Simulation summary

| Formula | Symmetry | Functional | Highest magnetic moment on any atom [μB] | Energy of the lowest non-ferromagnetic order relative to the ferromagnetic state [meV per magnetic atom] |
|---|---|---|---|---|
| Co6Fe3Si3O16 | C2, no. 5 | DFT-r2SCAN | 3.59 | -96 |